First-principles data

1. rutile stannic oxide (space group P42/mnm), Ga–F defect pair (Ga_Sn–F_O), charge +1, spin 1/2, about Cs symmetry, nucleus: Sn with 6 O at 2.02 to 2.21 Å, 2.21 Å from the atom with the most spin: DD-PBE0 on HSE06 geometries (remark: the isotropic part lacks core polarization) a_iso(¹¹⁹Sn) 109 MHz, axial component b of the tin-119 hyperfine tensor (A∥ = A_iso + 2b) 6.04 MHz